Formula, Symmetry, System, Functional, Remark, Result
InGaZnO4, P2/m, "interstitial H next to interstitial O, Ga and Zn ordered in rows, charge +1, on the O site with 1 Ga at 1.94 Å and 3 In at 2.21 to 2.23 Å, atom: Ga with 5 O at 1.86 to 2.11 Å, 2.4 Å from the defect", r²SCAN, -, ground-state q_Bader(Ga) 1.93 e; Δq_Bader(Ga) relative to the pristine bulk 0.00 e
Ga atom dissolved interstitially in amorphous Si₃N₄, -, "charge +3, mean over cells' lowest sites", r²SCAN, a learned potential made the glass; the guest binds to a flaw of the glass in some cells, Bader charge of Ga 1.73 e; net magnetic moment (spin) 0 Bohr magnetons